[transition-state theory on HSE06-D3(BJ)//r2SCAN+rVV10] Si(100)-2×1:H, with a single H on every dimer atom, reaction MoO2Cl2 → MoO2Cl* + Cl* (opening one of the surface's Si-Si bonds), 10 Pa gas pressure, 1.18 nm² cell (remark: r2SCAN+rVV10 missed its lab check on sticking probabilities; a lower path may exist; a lower, reacted state exists; a spin crossing wasn't calculated; other bonds change too; with estimated vibrations): log10(k/s⁻¹) from the adsorbed state at 250 °C = 0.4
[transition-state theory on optB88-vdW//r2SCAN+rVV10] bare Cu(111), reaction Ru(tmm)(CO)3 → Ru(tmm)(CO)2* + CO* (Ru(tmm)(CO)3 = tricarbonyl(trimethylenemethane)ruthenium) at a full inhibitor layer of butanethiol (bound by BuSH → C4H9S* + ½ H2; 6.1 per nm²), less one molecule per cell,, 1.48 nm² cell, gas at 10 Pa (remark: not checked against measurements; from a constrained structure, not a true saddle; the inhibitors move aside, over an unknown barrier; with estimated vibrations): log10(k/s⁻¹) from the adsorbed state at 250 °C = -17.8
[transition-state theory on rev-vdW-DF2//r2SCAN+rVV10] bare tungsten(110), reaction Hf(NMe2)4 → C8H23HfN4* + H* (by C-H scission; Hf(NMe2)4 = tetrakis(dimethylamido)hafnium) at a full inhibitor layer of hexanethiol (bound by HexSH → C6H13S* + ½ H2; 6.1 per nm²), 10 Pa gas pressure, 1.48 nm² cell (remark: not checked against measurements; from a constrained structure, not a true saddle; the inhibitors move aside, over an unknown barrier; with estimated vibrations): log10(k/s⁻¹) from the adsorbed state at 250 °C = -97.4
[transition-state theory on HSE06-D3(BJ)//r2SCAN+rVV10] amorphous SiO2 with a methylated surface, used as a model of SiOCH, having 2.8 Si-CH3 and 1.4 OH per square nanometer, reaction O-[C3H9Si]* + AlH3(NMe3) → O-AlH2(NMe3)* + [C3H9Si]H (AlH3(NMe3) = trihydrido(trimethylamine)aluminium) at a full inhibitor layer of (dimethylamino)trimethylsilane (bound by SiMe3(NMe2) + H* → SiC3H9* + C2H7N; 0.7 per nm²), 10 Pa gas pressure, 1.45 nm² cell (remark: not checked against measurements; an unconfirmed saddle; one patch of a glass that a learned potential made; the slab may have a lower form; with estimated vibrations): log10(k/s⁻¹) from the adsorbed state at 250 °C = 2.0
[transition-state theory on rev-vdW-DF2//r2SCAN+rVV10] bare ruthenium(0001), reaction [C4H10Si]* + Ru(tmm)(CO)3 → [C4H10Si]Ru(tmm)(CO)2* + CO (Ru(tmm)(CO)3 = tricarbonyl(trimethylenemethane)ruthenium) at a full inhibitor layer of butylsilane (bound by SiH3(nBu) → SiC4H10* + H2; 6.3 per nm²), 10 Pa gas pressure, 1.57 nm² cell (remark: not checked against measurements; from a constrained structure, not a true saddle; the reference layer relaxed to a lower form; with estimated vibrations): log10(k/s⁻¹) from the adsorbed state at 250 °C = -78.1
[transition-state theory on HSE06-D3(BJ)//r2SCAN+rVV10] amorphous HfO2 with 6.7 OH/nm², reaction O-[C3H9Si]* + InCp → O-In* + [C3H9Si]C5H5 (InCp = (cyclopentadienyl)indium) at a full inhibitor layer of (dimethylamino)trimethylsilane (bound by SiMe3(NMe2) + H* → SiC3H9* + C2H7N; 2.5 per nm²), 10 Pa gas pressure, 1.19 nm² cell (remark: not checked against measurements; a higher saddle may lie on the way; from a constrained structure, not a true saddle; one patch of a glass that a learned potential made; with estimated vibrations): log10(k/s⁻¹) from the adsorbed state at 250 °C = -14.0
[transition-state theory on rev-vdW-DF2//r2SCAN+rVV10] amorphous Al2O3 with 7.2 OH/nm², reaction MoCl5 → MoCl4* + Cl* at a full inhibitor layer of 1,2-ethanedithiol (bound by ethanedithiol + OH* → C2H5S2* + H2O; 2.7 per nm²), 10 Pa gas pressure, 1.11 nm² cell (remark: not checked against measurements; from a constrained structure, not a true saddle; one patch of a glass that a learned potential made; the slab has a lower form; with estimated vibrations): log10(k/s⁻¹) from the adsorbed state at 400 °C = 2.6
[transition-state theory on optB88-vdW//r2SCAN+rVV10] clean NiAl(110) surface, reaction Ru(tmm)(CO)3 → Ru(CO)3* + tmm* (Ru(tmm)(CO)3 = tricarbonyl(trimethylenemethane)ruthenium), 10 Pa gas pressure, 0.92 nm² cell (remark: r2SCAN+rVV10 missed its lab check on sticking probabilities; a higher saddle may lie on the way; the adsorbed molecule has a nearly broken bond; the saddle covers only part of the step; the saddle may be that of another motion): log10(k/s⁻¹) from the adsorbed state at 250 °C = 11.5
[transition-state theory on r2SCAN+rVV10] bare Mo(110), reaction [C4H9S]* + MoCp2H2 → H* + [C4H9S]MoH(C5H5)2 (MoCp2H2 = bis(cyclopentadienyl)dihydridomolybdenum) at a full inhibitor layer of butanethiol (bound by BuSH → C4H9S* + ½ H2; 5.9 per nm²), 1.54 nm² cell, gas at 10 Pa (remark: not checked against measurements; a higher saddle may lie on the way; from a constrained structure, not a true saddle; the top may be a constrained point on the way into the layer; with estimated vibrations): log10(k/s⁻¹) from the adsorbed state at 250 °C = -34.2
[transition-state theory on rev-vdW-DF2//r2SCAN+rVV10] β-Si3N4(0001) surface terminated with 6.0 Si-H and 6.0 NH groups per nm², reaction N-H* + Ru(EtCp)2 → N-Ru(EtCp)* + EtCpH (Ru(EtCp)2 = bis(ethylcyclopentadienyl)ruthenium), 10 Pa gas pressure, 1.50 nm² cell (remark: this method missed its lab check on sticking probabilities; with estimated vibrations): log10(k/s⁻¹) from the adsorbed state at 250 °C = -15.4
[transition-state theory on HSE06-D3(BJ)//r2SCAN+rVV10] amorphous MoO3, OH coverage 4.1 nm⁻² (native MoOx model), reaction MoCl5 → MoCl4* + Cl* at a full inhibitor layer of acetic acid (bound by AcOH + OH* → C2H3O2* + H2O; 4.1 per nm²), 10 Pa gas pressure, 1.46 nm² cell (remark: not checked against measurements; a structure isn't fully relaxed; from a constrained structure, not a true saddle; its electronic state is in doubt; may be too low, as electrons probably enter the slab's coarsely sampled conduction band; one patch of a glass that a learned potential made; the reference layer relaxed to a lower form; the top may be a constrained point on the way into the layer; with estimated vibrations): log10(k/s⁻¹) from the adsorbed state at 400 °C = 10.2, log10(r_fwd / s⁻¹) per site at 400 °C, reverse reaction neglected = 2.9
[transition-state theory on optB88-vdW//r2SCAN+rVV10] bare cobalt(0001), reaction Hf(NEtMe)4 → Hf(NEtMe)3* + NEtMe* (Hf(NEtMe)4 = tetrakis(ethylmethylamido)hafnium), 10 Pa gas pressure, 1.47 nm² cell (remark: r2SCAN+rVV10 missed its lab check on sticking probabilities; from a constrained structure, not a true saddle; with estimated vibrations): log10(k/s⁻¹) from the adsorbed state at 250 °C = 12.9
[transition-state theory on rev-vdW-DF2//r2SCAN+rVV10] model of the native oxide film on cobalt, wurtzite CoO(0001) with bridging OH at a surface density of 5.7 nm⁻², reaction O-H* + Mo(PhEt)2 → O-Mo(PhEt)(PhEt·H)* (Mo(PhEt)2 = bis(ethylbenzene)molybdenum), 10 Pa gas pressure, 1.40 nm² cell (remark: this method missed its lab check on sticking probabilities; a lower path may exist; this method nearly closes the oxide's gap; with estimated vibrations): log10(k/s⁻¹) from the adsorbed state at 250 °C = -2.1
[transition-state theory on optB88-vdW//r2SCAN+rVV10] clean TiN(100) surface, reaction Mo(CO)6 → Mo(CO)5* + CO* at a full inhibitor layer of octylphosphonic acid (bound by OctPO3H2 → PC8H18O3* + ½ H2; 5.0 per nm²), 10 Pa gas pressure, 1.78 nm² cell (remark: not checked against measurements; a surface atom is drawn up, over an unknown barrier; from a constrained structure, not a true saddle; with estimated vibrations): log10(k/s⁻¹) from the adsorbed state at 250 °C = -45.4